Relaxed structures from a DFT study of a Ge vacancy near the interface of SiO2 on Si0.5Ge0.5(001) strained to Si

They can include metastable forms and reference structures, such as a clean host or a free molecule. Learned potentials proposed many of the starting structures, and made any amorphous part.

A periodic cell (Ge43H6O69Si89), relaxed in r2SCAN:
207
Lattice="10.8886 0 0 0 10.8886 0 0.5626 0.159 30.5215" pbc="T T T"
O 2.857 8.157 0.162
O 8.372 2.665 0.282
Si 1.688 7.078 0.615
Si 1.316 1.241 0.749
Si 4.405 4.14 0.659
Si 3.929 9.318 0.655
Si 7.278 1.538 0.794
Si 7.5 7.35 0.811
Si 9.14 9.11 0.789
Si 9.443 3.778 0.87
Si 2.798 5.39 1.898
Si 8.321 5.493 2.042
Ge 0.139 8.226 2.001
Ge 5.606 8.231 1.987
Si 2.805 10.87 2.045
Ge 5.72 2.796 2.087
Ge 0.09 2.626 2.22
Si 8.271 10.825 2.159
Ge 4.217 1.383 3.401
Si 1.528 4.081 3.431
Ge 4.176 6.77 3.356
Si 7.012 4.166 3.513
Ge 9.726 6.788 3.48
Si 1.479 9.551 3.475
Si 6.874 9.553 3.525
Ge 9.598 1.275 3.613
Si 2.887 2.769 4.825
Si 2.839 8.171 4.818
Si 8.3 8.184 4.831
Si 8.307 2.784 4.914
Ge 0.19 5.398 4.919
Ge 5.547 5.45 4.867
Ge 5.528 10.893 4.921
Ge 0.128 10.806 4.969
Ge 1.537 1.387 6.245
Ge 6.948 1.409 6.302
Si 4.181 4.109 6.272
Si 9.651 4.095 6.318
Ge 1.544 6.823 6.349
Ge 6.962 6.832 6.271
Si 4.15 9.498 6.266
Si 9.595 9.476 6.313
Si 2.816 10.843 7.644
Ge 0.162 2.757 7.689
Ge 5.562 2.805 7.695
Si 8.266 5.42 7.696
Ge 5.579 8.217 7.704
Si 8.287 10.867 7.673
Si 2.931 5.445 7.752
Ge 10.925 8.152 7.774
Ge 4.123 1.403 9.001
Ge 9.662 1.325 9.065
Si 1.517 4.125 9.078
Si 6.964 4.105 9.138
Si 1.515 9.496 9.066
Si 6.927 9.591 9.108
Ge 4.356 6.774 9.231
Ge 9.433 6.814 9.24
Ge 5.508 0.08 10.424
Si 8.319 2.713 10.45
Si 2.859 2.776 10.451
Ge 10.985 5.421 10.477
Si 2.887 8.193 10.471
Ge 11.036 10.819 10.48
Si 7.989 8.22 10.707
Ge 5.881 5.465 10.812
Ge 1.564 1.351 11.835
Si 4.25 4.061 11.848
Si 9.568 9.505 11.821
Si 4.221 9.574 11.823
Ge 6.907 1.413 11.88
Si 9.626 4.056 11.853
Ge 1.54 6.786 11.851
Ge 5.959 8.21 12.8
Si 8.105 5.366 13.087
Si 2.958 5.421 13.214
Ge 10.926 8.118 13.184
Si 8.255 10.857 13.181
Ge 11.084 2.749 13.268
Si 2.871 10.858 13.316
Ge 5.516 2.756 13.382
Ge 4.475 6.895 14.371
Ge 9.637 1.274 14.509
Si 1.457 9.418 14.528
Si 1.619 4.107 14.621
Ge 9.493 6.744 14.586
Si 6.938 9.521 14.579
Si 6.986 4.12 14.71
Ge 4.141 1.359 14.822
Si 2.923 8.129 15.793
Si 8.383 2.671 15.944
Si 10.955 10.711 15.854
Ge 11.063 5.403 15.968
Ge 5.817 5.735 16.047
Si 8.258 8.225 16.021
Ge 5.613 10.836 16.116
Si 3.021 2.988 16.203
O 1.084 0.877 16.584
Si 10.086 3.636 17.205
Si 1.824 6.601 17.24
Si 4.224 4.629 17.289
Si 3.991 9.539 17.296
Si 9.422 9.746 17.324
Si 7.299 1.162 17.365
Si 0.801 2.018 17.701
O 2.299 2.662 17.695
Ge 6.96 7.169 17.74
O 3.01 5.619 17.816
H 3.03 10.479 17.94
O 8.396 10.928 17.862
O 1.107 7.286 18.538
H 9.689 4.049 18.561
O 5.041 4.051 18.577
O 6.768 2.016 18.656
O 9.953 8.971 18.671
Si 5.348 8.529 18.861
O 11.199 1.25 19.036
Si 6.325 3.425 19.33
O 7.577 4.467 19.391
O 9.637 6.409 19.421
Si 10.661 7.68 19.362
Si 8.052 6.021 19.621
O 5.934 9.837 19.693
O 4.77 7.508 20.021
Si 10.932 1.244 20.626
O 5.844 3.125 20.828
O 11.121 8.133 20.847
O 9.345 1.174 21
O 0.68 2.603 21.192
O 7.794 6.319 21.215
Si 5.654 10.4 21.193
O 0.722 10.774 21.213
O 4.675 0.792 21.252
O 3.272 2.967 21.499
Si 4.59 7.658 21.63
Si 4.737 2.347 21.703
Si 10.965 9.415 21.824
O 7.058 10.871 21.816
O 1.609 4.961 21.931
O 3.073 7.25 22.004
O 4.944 9.195 22.025
Si 8.617 0.209 22.094
Si 1.804 3.34 22.077
O 9.375 9.667 22.056
O 5.569 6.678 22.453
Si 7.065 6.11 22.657
Si 2.362 6.065 22.844
O 7.024 4.55 23.115
O 5.249 2.527 23.231
O 0.792 9.133 23.235
O 8.774 0.866 23.556
O 1.565 2.805 23.581
O 3.506 5.234 23.634
O 7.759 6.954 23.857
O 1.378 6.694 23.956
Si 6.245 3.49 24.074
H 2.019 3.215 24.324
Si 0.69 8.071 24.445
O 10.051 7.752 24.787
O 7.259 2.543 24.899
Si 8.126 1.18 24.994
O 5.383 4.334 25.158
Si 3.964 5.096 25.168
Si 8.609 7.214 25.212
O 7.201 10.803 25.453
O 1.399 8.672 25.75
O 2.793 4.187 25.841
O 4.09 6.551 25.845
O 9.355 1.434 26.015
O 8.747 5.813 26.032
O 7.961 8.356 26.174
O 5.444 8.831 26.237
Si 6.894 9.549 26.443
H 2.857 10.621 26.436
O 0.791 2.678 26.681
Si 4.558 7.654 26.936
Si 2.157 9.44 26.953
Si 10.181 2.227 27.15
Si 2.067 3.556 27.141
O 9.382 3.605 27.494
Si 8.994 5.186 27.506
O 3.247 8.377 27.559
O 3.147 2.613 27.882
O 5.309 4.164 27.941
O 6.932 10.162 27.952
O 1.649 4.772 28.112
O 5.427 6.846 28.052
O 1.082 9.924 28.069
O 10.21 6.025 28.209
O 5.418 1.456 28.273
O 7.626 5.359 28.348
O 10.362 1.176 28.379
Si 4.604 2.825 28.548
Si 6.042 5.456 28.621
Si 6.179 0.228 29.023
Si 0.601 5.526 29.08
Si 11.035 10.762 29.091
O 9.925 9.761 29.735
O 1.414 6.721 29.809
O 5.105 10.219 29.846
H 7.767 7.266 29.902
O 7.261 0.908 30.007
O 4.466 3.125 30.136
O 10.921 4.465 30.149
O 5.774 5.385 30.227
H 2.469 2.334 30.314
O 0.995 0.347 30.378

A periodic cell (Ge43H6O69Si89, charge +1, net moment 1 μB), relaxed in r2SCAN:
207
Lattice="10.8886 0 0 0 10.8886 0 0.5626 0.159 30.5215" pbc="T T T"
O 2.867 8.178 0.156
O 8.381 2.688 0.272
Si 4.407 4.157 0.636
Si 1.695 7.099 0.592
Si 3.94 9.34 0.637
Si 1.319 1.26 0.72
Si 7.288 1.556 0.771
Si 7.505 7.373 0.792
Si 9.146 9.125 0.768
Si 9.451 3.804 0.853
Si 2.806 5.412 1.878
Si 2.817 0.012 2.018
Si 8.323 5.517 2.022
Ge 0.148 8.248 1.978
Ge 5.621 8.261 1.971
Ge 5.729 2.818 2.062
Si 8.284 10.845 2.138
Ge 0.106 2.653 2.197
Ge 4.205 6.786 3.32
Ge 4.225 1.414 3.377
Si 1.541 4.105 3.413
Si 1.496 9.573 3.441
Si 7.023 4.184 3.487
Ge 9.73 6.815 3.453
Si 6.881 9.592 3.513
Ge 9.618 1.291 3.582
Si 2.9 2.793 4.812
Ge 5.561 5.462 4.846
Si 2.881 8.201 4.763
Si 8.309 8.216 4.806
Ge 5.541 0.061 4.912
Si 8.328 2.802 4.88
Ge 0.194 5.423 4.887
Ge 0.151 10.831 4.94
Ge 1.554 1.406 6.231
Ge 6.977 6.851 6.235
Si 4.162 9.539 6.232
Ge 6.967 1.469 6.301
Si 4.207 4.121 6.264
Si 9.673 4.097 6.284
Ge 1.593 6.846 6.263
Si 9.609 9.512 6.277
Si 8.302 5.442 7.647
Si 2.848 10.884 7.639
Ge 0.173 2.766 7.68
Ge 5.595 2.873 7.744
Si 2.913 5.45 7.699
Ge 5.581 8.239 7.65
Ge 11.023 8.2 7.66
Si 8.297 10.899 7.65
Ge 4.186 1.398 9.024
Si 1.507 9.554 9.038
Ge 9.64 1.37 9.065
Si 1.56 4.106 9.068
Ge 4.279 6.837 9.141
Ge 9.621 6.798 9.068
Si 6.951 9.579 9.051
Si 7.003 4.23 9.182
Si 2.834 8.219 10.444
Si 8.235 8.183 10.416
Ge 5.547 10.908 10.442
Si 2.918 2.79 10.461
Si 8.295 2.755 10.479
Ge 11.031 5.403 10.457
Ge 11.022 10.852 10.476
Ge 5.763 5.667 10.78
Ge 1.588 1.357 11.826
Si 4.2 9.529 11.815
Si 9.58 9.467 11.797
Ge 6.904 1.403 11.882
Si 4.268 4.124 11.889
Si 9.648 4.074 11.853
Ge 1.546 6.778 11.852
Ge 5.698 7.978 12.922
Si 8.212 10.777 13.146
Ge 10.942 8.108 13.191
Ge 11.062 2.7 13.284
Si 2.893 5.389 13.265
Si 8.284 5.357 13.275
Si 2.883 10.85 13.326
Ge 5.54 2.774 13.383
Ge 9.586 1.211 14.489
Si 1.456 9.417 14.538
Si 6.916 9.391 14.528
Ge 4.316 6.821 14.552
Si 1.584 4.048 14.656
Ge 9.595 6.761 14.702
Ge 4.169 1.352 14.819
Si 6.99 4.12 14.751
Si 2.834 8.136 15.909
Si 10.932 10.692 15.853
Si 8.379 2.628 15.95
Ge 11.096 5.355 16.06
Ge 5.801 5.694 16.123
Si 8.246 8.2 16.055
Ge 5.63 10.774 16.075
Si 3.022 2.953 16.23
O 1.058 0.874 16.56
Si 10.066 3.589 17.241
Si 1.814 6.57 17.347
Si 3.992 9.56 17.323
Si 7.295 1.119 17.369
Si 4.214 4.582 17.36
Si 9.419 9.723 17.351
Si 0.791 1.978 17.719
O 2.291 2.617 17.711
Ge 6.945 7.155 17.777
O 3.024 5.599 17.876
O 8.399 10.905 17.888
H 3.08 10.554 17.955
O 6.738 1.98 18.639
H 9.634 3.98 18.591
O 4.996 3.984 18.653
O 1.1 7.226 18.65
O 9.955 8.925 18.675
Si 5.339 8.536 18.892
O 11.194 1.18 19.034
Si 6.312 3.372 19.363
O 7.548 4.435 19.388
O 9.609 6.373 19.44
Si 10.632 7.644 19.422
Si 8.027 5.982 19.646
O 5.927 9.838 19.718
O 4.751 7.508 20.031
Si 10.934 1.216 20.632
O 5.881 3.05 20.867
O 11.053 8.114 20.907
O 9.346 1.167 20.999
O 0.703 2.583 21.151
O 7.766 6.288 21.228
Si 5.647 10.39 21.229
O 0.714 10.75 21.231
O 4.647 0.764 21.297
O 3.287 2.972 21.497
Si 4.572 7.644 21.646
Si 4.733 2.322 21.74
O 7.051 10.879 21.833
O 1.601 4.95 21.913
Si 10.943 9.411 21.873
O 3.048 7.249 22.004
O 4.953 9.171 22.049
Si 8.607 0.232 22.116
Si 1.808 3.331 22.059
O 9.362 9.687 22.117
O 5.541 6.645 22.453
Si 7.038 6.087 22.674
Si 2.341 6.056 22.838
O 7.01 4.529 23.13
O 5.229 2.514 23.269
O 0.794 9.131 23.27
O 8.759 0.931 23.555
O 1.553 2.788 23.556
O 3.491 5.232 23.624
O 7.726 6.947 23.862
O 1.354 6.674 23.951
Si 6.227 3.486 24.104
H 1.995 3.199 24.307
Si 0.674 8.048 24.461
O 10.027 7.736 24.768
O 7.234 2.551 24.948
Si 8.118 1.197 25.007
O 5.366 4.353 25.168
Si 3.945 5.11 25.161
Si 8.589 7.206 25.209
O 7.211 10.799 25.438
O 2.775 4.199 25.829
O 4.07 6.568 25.833
O 1.367 8.621 25.785
O 9.35 1.44 26.027
O 8.731 5.804 26.027
O 7.952 8.349 26.176
O 5.439 8.844 26.222
Si 6.893 9.551 26.43
H 2.831 10.601 26.375
O 0.786 2.688 26.681
Si 4.555 7.667 26.921
Si 2.15 9.434 26.942
Si 2.065 3.565 27.133
Si 10.179 2.238 27.154
O 9.38 3.613 27.506
Si 8.993 5.193 27.503
O 3.254 8.394 27.561
O 3.154 2.624 27.867
O 5.319 4.175 27.934
O 6.938 10.172 27.938
O 5.431 6.857 28.031
O 1.661 4.78 28.112
O 1.099 9.946 28.07
O 10.216 6.039 28.19
O 5.427 1.473 28.262
O 10.367 1.193 28.388
O 7.634 5.377 28.359
Si 4.608 2.839 28.532
Si 6.047 5.473 28.607
Si 6.19 0.244 29.003
Si 0.608 5.548 29.061
Si 11.04 10.774 29.084
O 9.927 9.767 29.717
O 1.42 6.746 29.79
O 5.117 10.238 29.834
H 7.76 7.29 29.886
O 7.274 0.922 29.991
O 4.464 3.139 30.124
O 10.928 4.498 30.143
O 5.769 5.409 30.215
H 2.453 2.343 30.263
O 0.984 0.348 30.391

A periodic cell (Ge43H6O69Si89, charge +2), relaxed in r2SCAN:
207
Lattice="10.8886 0 0 0 10.8886 0 0.5626 0.159 30.5215" pbc="T T T"
O 2.843 8.168 0.168
O 8.365 2.67 0.289
Si 4.397 4.14 0.625
Si 1.677 7.081 0.587
Si 3.922 9.327 0.632
Si 1.3 1.236 0.717
Si 7.273 1.536 0.771
Si 7.478 7.346 0.79
Si 9.122 9.109 0.758
Si 9.441 3.786 0.851
Si 2.795 5.395 1.887
Si 8.308 5.496 2.034
Ge 0.12 8.229 1.984
Ge 5.594 8.231 1.978
Si 2.797 10.881 2.032
Ge 5.704 2.793 2.073
Ge 0.091 2.627 2.207
Si 8.269 10.824 2.156
Ge 4.164 6.774 3.338
Ge 4.209 1.387 3.384
Si 1.525 4.086 3.41
Si 1.47 9.55 3.444
Si 7 4.16 3.488
Ge 9.714 6.793 3.461
Si 6.863 9.555 3.508
Ge 9.599 1.279 3.591
Si 2.877 2.772 4.824
Si 2.826 8.174 4.813
Si 8.288 8.186 4.828
Si 8.296 2.781 4.918
Ge 0.178 5.399 4.897
Ge 5.543 5.455 4.858
Ge 5.518 10.902 4.918
Ge 0.124 10.804 4.965
Ge 1.531 1.383 6.235
Ge 6.942 1.399 6.299
Si 4.186 4.108 6.255
Si 9.655 4.094 6.297
Ge 1.528 6.817 6.327
Ge 6.956 6.83 6.256
Si 4.141 9.502 6.251
Si 9.582 9.482 6.3
Ge 0.149 2.748 7.692
Ge 5.56 2.815 7.712
Si 2.906 5.437 7.734
Si 8.282 5.43 7.684
Ge 5.553 8.205 7.693
Si 2.817 10.853 7.652
Si 8.274 10.854 7.7
Ge 10.928 8.162 7.764
Ge 4.129 1.404 9.009
Ge 9.647 1.328 9.071
Si 1.517 4.11 9.071
Si 7.001 4.104 9.112
Si 1.51 9.502 9.06
Si 6.893 9.568 9.104
Ge 4.33 6.751 9.2
Ge 9.439 6.823 9.229
Ge 5.505 0.073 10.443
Si 8.313 2.715 10.48
Si 2.863 2.78 10.47
Ge 10.992 5.422 10.48
Si 2.88 8.191 10.471
Ge 11.022 10.813 10.491
Si 7.956 8.19 10.706
Ge 5.876 5.478 10.755
Ge 1.567 1.34 11.844
Ge 1.548 6.779 11.85
Si 9.552 9.477 11.829
Si 4.211 9.565 11.832
Ge 6.908 1.403 11.892
Si 4.271 4.078 11.853
Si 9.647 4.052 11.865
Ge 5.945 8.2 12.83
Si 8.204 5.341 13.193
Si 2.962 5.417 13.232
Ge 10.938 8.113 13.203
Si 8.255 10.845 13.197
Ge 11.097 2.732 13.293
Si 2.878 10.858 13.334
Ge 5.532 2.762 13.395
Ge 4.473 6.874 14.404
Ge 9.638 1.263 14.524
Si 1.469 9.417 14.541
Si 1.631 4.095 14.638
Ge 9.541 6.758 14.646
Si 6.949 9.509 14.602
Si 6.994 4.113 14.747
Ge 4.156 1.361 14.83
Si 2.933 8.131 15.816
Si 10.964 10.707 15.872
Si 8.401 2.663 15.972
Ge 11.092 5.387 16.009
Ge 5.838 5.74 16.077
Si 8.265 8.224 16.056
Ge 5.624 10.833 16.13
Si 3.037 2.982 16.227
O 1.097 0.889 16.569
Si 10.102 3.625 17.238
Si 4.238 4.627 17.318
Si 1.842 6.601 17.274
Si 4 9.544 17.314
Si 7.309 1.156 17.393
Si 9.439 9.746 17.36
Si 0.817 2.001 17.722
O 2.313 2.653 17.708
O 3.027 5.619 17.834
Ge 6.975 7.166 17.776
H 3.034 10.491 17.936
O 8.408 10.924 17.877
H 9.7 4.045 18.588
O 5.066 4.051 18.588
O 1.119 7.291 18.556
O 6.773 2.013 18.669
O 9.967 8.962 18.69
Si 5.352 8.533 18.887
O 11.206 1.206 19.03
Si 6.342 3.421 19.358
O 7.598 4.46 19.392
O 9.653 6.404 19.431
Si 10.676 7.677 19.396
Si 8.075 6.007 19.65
O 5.937 9.845 19.695
O 4.769 7.507 20.025
Si 10.947 1.234 20.632
O 5.857 3.126 20.848
O 11.134 8.133 20.872
O 9.36 1.17 20.998
O 0.7 2.609 21.146
O 7.8 6.313 21.227
Si 5.663 10.404 21.206
O 0.741 10.772 21.228
O 4.685 0.795 21.255
O 3.283 2.972 21.498
Si 4.59 7.658 21.642
Si 4.741 2.347 21.72
O 7.073 10.868 21.812
O 1.615 4.966 21.911
Si 10.981 9.419 21.852
O 3.071 7.256 22.006
O 4.954 9.194 22.026
Si 8.629 0.213 22.101
Si 1.807 3.346 22.059
O 9.391 9.672 22.072
O 5.57 6.671 22.451
Si 7.063 6.104 22.671
Si 2.36 6.064 22.839
O 7.026 4.545 23.124
O 5.251 2.522 23.246
O 0.808 9.135 23.26
O 8.776 0.883 23.556
O 1.543 2.805 23.555
O 3.507 5.232 23.624
O 7.755 6.957 23.86
O 1.376 6.684 23.954
Si 6.247 3.489 24.087
H 2 3.201 24.303
Si 0.694 8.059 24.456
O 10.052 7.744 24.789
O 7.259 2.546 24.919
Si 8.124 1.181 24.996
O 5.381 4.338 25.165
Si 3.96 5.097 25.159
Si 8.61 7.211 25.211
O 7.202 10.799 25.447
O 2.789 4.188 25.832
O 4.082 6.55 25.844
O 1.396 8.643 25.773
O 9.35 1.42 26.027
O 8.739 5.804 26.027
O 7.962 8.348 26.179
O 5.443 8.83 26.228
Si 6.895 9.542 26.428
H 2.846 10.616 26.429
O 0.788 2.672 26.671
Si 4.558 7.655 26.926
Si 2.161 9.431 26.953
Si 10.181 2.224 27.143
Si 2.065 3.549 27.123
O 9.385 3.6 27.503
Si 8.991 5.178 27.496
O 3.259 8.381 27.572
O 3.145 2.603 27.869
O 5.309 4.162 27.939
O 6.934 10.153 27.945
O 5.431 6.847 28.047
O 1.653 4.755 28.114
O 1.094 9.916 28.085
O 10.206 6.023 28.201
O 5.425 1.46 28.272
O 10.372 1.183 28.389
O 7.632 5.354 28.357
Si 4.598 2.823 28.529
Si 6.045 5.457 28.602
Si 6.182 0.224 29
Si 0.601 5.524 29.055
Si 11.031 10.757 29.078
O 9.906 9.758 29.717
O 1.413 6.721 29.792
O 5.105 10.225 29.84
H 7.743 7.255 29.885
O 7.263 0.893 30.004
O 4.446 3.122 30.125
O 10.924 4.481 30.153
O 5.773 5.386 30.219
H 2.436 2.322 30.267
O 0.964 0.319 30.403

A periodic cell (Ge43H6O69Si89, charge +1, net moment 1 μB), relaxed in HSE06:
207
Lattice="10.8886 0 0 0 10.8886 0 0.5626 0.159 30.5215" pbc="T T T"
O 2.845 8.153 0.174
O 8.351 2.67 0.292
Si 4.388 4.153 0.646
Si 1.675 7.075 0.611
Si 1.297 1.225 0.74
Si 3.913 9.315 0.656
Si 7.26 1.539 0.788
Si 7.479 7.349 0.813
Si 9.122 9.109 0.776
Si 9.424 3.779 0.869
Si 2.786 5.396 1.894
Si 8.291 5.488 2.038
Ge 0.117 8.223 1.989
Ge 5.589 8.23 1.988
Si 2.777 10.858 2.042
Ge 5.695 2.795 2.073
Si 8.251 10.822 2.149
Ge 0.077 2.621 2.209
Ge 4.189 1.385 3.38
Si 1.513 4.082 3.414
Ge 4.155 6.772 3.352
Si 6.99 4.154 3.506
Ge 9.691 6.791 3.46
Si 1.454 9.542 3.468
Si 6.854 9.557 3.515
Ge 9.582 1.267 3.601
Si 2.863 2.766 4.807
Si 2.812 8.169 4.806
Si 8.277 8.19 4.817
Si 8.285 2.767 4.905
Ge 0.151 5.391 4.88
Ge 5.526 5.444 4.851
Ge 5.499 10.902 4.9
Ge 0.106 10.799 4.963
Ge 1.517 1.385 6.234
Si 4.161 4.099 6.248
Ge 6.941 6.83 6.247
Si 4.119 9.511 6.239
Ge 6.925 1.389 6.3
Si 9.636 4.082 6.291
Ge 1.487 6.817 6.304
Si 9.563 9.479 6.308
Si 2.797 10.849 7.635
Ge 11.021 2.745 7.678
Ge 5.543 2.804 7.682
Si 2.852 5.424 7.674
Si 8.263 5.421 7.655
Ge 5.545 8.223 7.656
Si 8.256 10.843 7.692
Ge 10.909 8.161 7.753
Ge 4.122 1.389 8.998
Ge 9.617 1.339 9.07
Si 1.509 4.1 9.059
Si 6.967 4.118 9.093
Ge 4.217 6.801 9.095
Si 1.48 9.515 9.054
Si 6.887 9.544 9.113
Ge 9.437 6.789 9.212
Ge 5.508 0.065 10.428
Si 2.859 2.769 10.442
Si 2.852 8.215 10.445
Si 8.281 2.74 10.465
Ge 11.013 5.428 10.457
Ge 10.991 10.816 10.474
Ge 5.686 5.504 10.565
Si 7.98 8.146 10.69
Ge 1.567 1.326 11.821
Si 4.244 4.083 11.834
Si 9.662 4.06 11.827
Ge 1.551 6.791 11.848
Si 4.226 9.543 11.813
Si 9.544 9.465 11.829
Ge 6.908 1.401 11.884
Ge 5.966 8.134 12.791
Si 2.962 5.424 13.212
Ge 10.969 8.14 13.193
Si 8.255 10.837 13.181
Ge 11.109 2.732 13.28
Si 2.908 10.859 13.316
Ge 5.547 2.791 13.357
Si 8.438 5.297 13.377
Ge 4.483 6.864 14.396
Ge 9.647 1.258 14.506
Si 1.499 9.437 14.54
Si 1.653 4.094 14.623
Si 6.958 9.476 14.564
Si 6.994 4.125 14.748
Ge 9.655 6.809 14.737
Ge 4.187 1.375 14.812
Si 2.951 8.131 15.809
Si 8.415 2.662 15.948
Si 10.981 10.714 15.861
Ge 11.163 5.375 16.038
Ge 5.853 5.751 16.081
Si 8.267 8.235 16.064
Ge 5.655 10.827 16.095
Si 3.051 2.985 16.212
O 1.1 0.882 16.59
Si 10.11 3.624 17.219
Si 4.26 4.621 17.31
Si 1.889 6.599 17.293
Si 4.026 9.554 17.29
Si 9.452 9.753 17.337
Si 7.332 1.155 17.371
Si 0.827 2.012 17.718
O 2.319 2.663 17.689
Ge 6.985 7.171 17.785
O 3.08 5.631 17.855
H 3.065 10.503 17.912
O 8.436 10.937 17.867
O 6.802 2.018 18.645
O 5.09 4.035 18.574
H 9.69 4.049 18.561
O 1.143 7.287 18.564
O 9.991 8.955 18.654
Si 5.355 8.545 18.879
O 11.225 1.25 19.049
Si 6.363 3.414 19.344
O 7.61 4.462 19.399
O 9.667 6.413 19.434
Si 10.693 7.683 19.381
Si 8.091 6.007 19.655
O 5.933 9.855 19.694
O 4.763 7.532 20.023
Si 10.958 1.259 20.643
O 5.869 3.106 20.828
O 11.139 8.159 20.854
O 9.373 1.197 21.016
O 0.709 2.624 21.177
O 7.827 6.302 21.236
Si 5.667 10.411 21.202
O 0.744 10.791 21.228
O 4.682 0.794 21.262
O 3.294 2.983 21.487
Si 4.603 7.67 21.638
Si 4.748 2.35 21.707
Si 10.98 9.436 21.837
O 7.08 10.883 21.791
O 1.632 4.975 21.93
O 3.09 7.263 22.013
O 4.97 9.202 22.029
O 9.392 9.689 22.049
Si 8.631 0.227 22.096
Si 1.829 3.357 22.072
O 5.593 6.685 22.432
Si 7.078 6.11 22.673
Si 2.371 6.081 22.851
O 7.018 4.557 23.133
O 5.252 2.533 23.231
O 0.793 9.149 23.248
O 8.763 0.87 23.561
O 1.588 2.807 23.565
O 3.51 5.254 23.643
O 1.377 6.711 23.946
O 7.765 6.958 23.867
Si 6.238 3.493 24.085
H 2.017 3.221 24.318
Si 0.689 8.081 24.451
O 10.053 7.756 24.789
O 7.25 2.544 24.903
Si 8.117 1.184 24.999
O 5.365 4.324 25.166
Si 3.955 5.099 25.177
Si 8.613 7.226 25.221
O 7.194 10.811 25.462
O 2.774 4.199 25.84
O 1.395 8.676 25.755
O 4.091 6.548 25.856
O 9.347 1.442 26.013
O 8.748 5.828 26.042
O 7.964 8.373 26.172
O 5.447 8.825 26.238
Si 6.887 9.554 26.444
H 2.845 10.631 26.439
O 0.781 2.679 26.678
Si 4.556 7.656 26.939
Si 2.153 9.445 26.954
Si 10.173 2.23 27.145
Si 2.053 3.56 27.136
O 9.378 3.609 27.492
Si 8.987 5.187 27.508
O 3.248 8.386 27.555
O 3.139 2.624 27.874
O 5.311 4.161 27.948
O 6.907 10.167 27.954
O 1.629 4.761 28.117
O 5.418 6.844 28.056
O 1.078 9.921 28.073
O 10.198 6.022 28.221
O 5.394 1.461 28.296
O 7.62 5.361 28.349
O 10.355 1.172 28.368
Si 4.588 2.835 28.548
Si 6.038 5.457 28.618
Si 6.161 0.23 29.026
Si 0.589 5.521 29.082
Si 11.02 10.758 29.081
O 9.91 9.759 29.729
O 1.41 6.707 29.814
H 7.74 7.261 29.909
O 5.097 10.223 29.863
O 7.245 0.906 30.01
O 4.426 3.151 30.131
O 10.907 4.476 30.164
O 5.769 5.387 30.225
H 2.479 2.303 30.311
O 0.965 0.342 30.379
